First-principles data

DFT-HSE06 run on Fr2KRuF6 [Fm-3m], neutral K-on-Fr antisite, 30-atom cell finished: total spin moment m_s of the cell = 3 Bohr magnetons, highest spin moment of any atom = 0.742 Bohr magnetons
HSE03 run on tetragonal ordered Zr0.6Ti0.4N [I4/mmm, tetragonal], (110)-oriented surface, film thickness 8.9 Å finished: calculated energy band gap = 0.00 eV
DFT-r2SCAN run on PdAuSb2 [P-3m1], (10-10) surface, 11.1 Å film finished: vacuum work function = 4.64 eV
MACE-MPA-0+D3(BJ) (machine-learned potential) run on orthorhombic InGaAl2N4 [Amm2, orthorhombic], N-site As (AsN) (next to 2 Al and 2 Ga), 1 of 32 replaced finished: substitutional energy = 2.20 eV
EV93 run on tetragonal Mn6CoPt [P4/mmm, tetragonal], Co-site Fe (FeCo), 1 of 4 replaced finished: DOS within ~0.4 eV of E_F = 1.341 states/eV per atom, spin polarisation in the vicinity of the Fermi level = 10.67 %, total spin moment m_s of the cell = 16.14 Bohr magnetons, highest spin moment of any atom = 2.148 Bohr magnetons
DFT-HSE06 run on tetragonal GeS2 [I-42d, tetragonal] finished: calculated energy band gap = 3.88 eV [experiment: GeS2 (amorphous): optical gap = 3.2 eV (298 K, approximate)]
DFT (LDA) run on monoclinic In4GaAs3Sb2 [Cm, monoclinic], neutral Sb vacancy (VSb) (next to 1 Ga and 3 In), 30-atom supercell, referenced to the pure elements (remark: doubtful: it includes the strain energy of another functional's geometry) finished: ΔE_f = 2.12 eV
DFT (LDA) run on rhombohedral FeCo2Ni2 [R3m, rhombohedral], (11-20)-oriented surface, film thickness 4.9 Å finished: net spin moment = 1.54 μB per atom
DFT-r2SCAN run on orthorhombic Fe4Ni5 [Immm, orthorhombic], (010)-oriented surface, film thickness 4.4 Å (remark: doubtful: a label or description may not fit the structure that was computed) finished: surface energy per unit area = 2.60 J/m2
DFT-PBEsol run on CaGaI3 [C2/m] finished: atomic volume = 39.0 Å3/atom
DFT-PBEsol run on trigonal Y2ZrZn3 [P-3m1, trigonal], (10-10)-oriented surface, film thickness 16.8 Å finished: DOS within ~0.2 eV of E_F = 1.028 states/eV per atom
SCAN run on MgRuNiAl [F-43m], neutral Al-on-Ni antisite, 32-atom cell finished: DOS within ~0.4 eV of E_F = 0.313 states/eV per atom
DFT-HSE06 run on Bi2AsS2 [C2/m], (010) surface, 6.1 Å film finished: calculated direct band gap = 1.030 eV
r²SCAN+SOC run on tetragonal TaIr2Cu [I4/mmm, tetragonal], (100)-oriented surface, film thickness 7.9 Å (remark: doubtful: it includes the strain energy of another functional's geometry) finished: surface energy per unit area = 3.01 J/m2
rMS-RPBEl run on orthorhombic NbCoB2 [Pnma, orthorhombic], (010)-oriented surface, film thickness 7.9 Å finished: vacuum work function = 4.26 eV
DFT-PBEsol run on orthorhombic Ag2AsSe3 [Imm2, orthorhombic], (010)-oriented surface, film thickness 6.0 Å (remark: doubtful) finished: vacuum work function = 5.26 eV
DFT-HSE06 run on rhombohedral RuTlF6 [R-3m, rhombohedral], (11-20)-oriented surface, film thickness 15.5 Å finished: surface energy per unit area = 0.06 J/m2
PET-OMAD-S (machine-learned potential) run on monoclinic Sc2Zr3TiNb2C8 [C2/m, monoclinic] finished: shear modulus (VRH average) = 154.7 GPa, E_VRH = 376.9 GPa, maximum zone-centre phonon frequency ω_max of the modelled cell = 683.9 1/cm, ΔH_mix relative to ScZr2NbC4 (Imma) and ScTi2NbC4 (Imma) = 14.73 meV atom⁻¹, Poisson's ratio from the Hill-averaged bulk and shear moduli = 0.218, longitudinal wave speed c_L in a polycrystal = 8.365 km s⁻¹
HISS run on tetragonal Tl2ZnF4 [I4/mmm, tetragonal], (001)-oriented surface, film thickness 6.9 Å finished: calculated energy band gap = 5.57 eV
DFT-HSE06 run on YGe [I41/amd], (001) surface, 16.0 Å film finished: calculated energy band gap = 0.00 eV [experiment: bulk YGe (Cmcm): band gap = 0 eV (metallic, no gap)]
HISS run on tetragonal Li2InSbSe4 [I-4m2, tetragonal] finished: DOS within ~0.4 eV of E_F = 0.055 states/eV per atom
TASK run on TiMoReS6, neutral S vacancy (VS) (next to 2 Mo and 1 Ti) in a sheet, supercell of 27 atoms finished: vacuum work function = 5.31 eV
DFT (LDA) run on vacancy-ordered double perovskite Rb2ZrCl6 [Fm-3m, cubic] (remark: doubtful: it includes the strain energy of another functional's geometry) finished: enthalpy of formation = -2.15 eV atom⁻¹
AM05 run on monoclinic Sn3PtS7Se [Cm, monoclinic] finished: calculated largest gap near E_F = 0.842 eV, calculated energy gap between occupied and unoccupied states = 0.842 eV